First-principles data

a tetragonal ZrTi₂Ge(121) slab (space group No. 86) was studied in r²SCAN+rVV10, where its vacuum work function equals 4.08 eV. a monoclinic In₃Se₂S₂(201) slab (space group No. 12) was studied in r²SCAN, where its vacuum work function equals 4.14 eV. Within r²SCAN, a monoclinic ordered AuIn₀.₅Ga₀.₅(001) slab (space group No. 11) is found to have a vacuum work function of 4.15 eV. The (011) surface of Tc4Fe3Ga2 (space group P-1) was studied in r²SCAN, where its vacuum work function equals 4.59 eV. an orthorhombic Zr₂O(010) slab (space group No. 60) was studied in r²SCAN, where its vacuum work function equals 3.17 eV. a tetragonal CuHgTe₂(110) slab (space group No. 122) was studied in r²SCAN+rVV10, where its vacuum work function equals 5.36 eV. The (01-11) surface of Ni2Ga3 (space group P-3m1) (no spin) was studied in r²SCAN, where its vacuum work function equals 4.49 eV. a rhombohedral Zr₃N₂(11-26) slab (space group No. 167) was studied in r²SCAN+rVV10, where its vacuum work function equals 3.04 eV. Within r²SCAN, an orthorhombic TmAuAl₂(100) slab (space group No. 63) is found to have a vacuum work function of 4.18 eV. Within r²SCAN, a hexagonal Ni₃GaGe₂(0001) slab (space group No. 191) (NM calculation) is found to have a vacuum work function of 4.93 eV. a B2 RuSi(211) slab was studied in r²SCAN, where its vacuum work function equals 4.83 eV. Within r²SCAN, an orthorhombic NbV₃C₂(110) slab (space group No. 74) is found to have a vacuum work function of 4.50 eV. Within r²SCAN+rVV10, a tetragonal Zr₄GaP(101) slab (space group No. 124) is found to have a vacuum work function of 3.49 eV. a trigonal HfTiAl(11-20) slab (space group No. 164) was studied in r²SCAN, where its vacuum work function equals 4.43 eV. Within r²SCAN, the (118) surface of Y2NiAl4Ge2 (space group I4/mmm) (no spin) is found to have a vacuum work function of 3.61 eV. a tetragonal BaZnBi₂(101) slab (space group No. 139) was studied in GGA-PBEsol, where its vacuum work function equals 3.71 eV. Within r²SCAN, a hexagonal Mn₃Fe₂Ge₃(11-22) slab (space group No. 193) is found to have a vacuum work function of 4.34 eV. a monoclinic Nb₃NiSi₃(20-1) slab (space group No. 12) (NM calculation) was studied in GGA-PBEsol, where its vacuum work function equals 4.59 eV. a hexagonal ScWSi(10-11) slab (space group No. 189) was studied in r²SCAN, where its vacuum work function equals 3.96 eV. The (111) surface of LaAg (space group Pm-3m) was studied in DFT-LDA, where its vacuum work function equals 3.10 eV. Within r²SCAN, an orthorhombic CaNiAl₄(150) slab (space group No. 63) (NM calculation) is found to have a vacuum work function of 3.75 eV. Within r²SCAN+rVV10, a tetragonal Lu₂GeTe(101) slab (space group No. 141) is found to have a vacuum work function of 3.89 eV. a cubic NiRhBe₂(110) slab (space group No. 225) (NM calculation) was studied in r²SCAN, where its vacuum work function equals 4.94 eV. an orthorhombic Sr₃Au₄Ga₄(107) slab (space group No. 71) was studied in r²SCAN, where its vacuum work function equals 3.48 eV. Within r²SCAN, an orthorhombic CaAg₅In(110) slab (space group No. 62) is found to have a vacuum work function of 3.86 eV. a rhombohedral ordered W₀.₁₂₅Mo₀.₈₇₅(0001) slab (space group No. 166) was studied in r²SCAN, where its vacuum work function equals 3.96 eV. a tetragonal Ta₄VSi₃(100) slab (space group No. 140) was studied in r²SCAN, where its vacuum work function equals 4.46 eV. a tetragonal Hf₂Si(111) slab (space group No. 140) was studied in GGA-PBEsol, where its vacuum work function equals 3.89 eV. Within r²SCAN, an orthorhombic DyMnOs(013) slab (space group No. 74) is found to have a vacuum work function of 3.70 eV. The (110) surface of Ca2CuAl (space group Fm-3m) was studied in r²SCAN+rVV10, where its vacuum work function equals 3.01 eV. a tetragonal NdAuGa₃(100) slab (space group No. 107) was studied in r²SCAN, where its vacuum work function equals 4.14 eV. The (100) surface of YRhGa (space group Pnma) was studied in r²SCAN, where its vacuum work function equals 2.80 eV.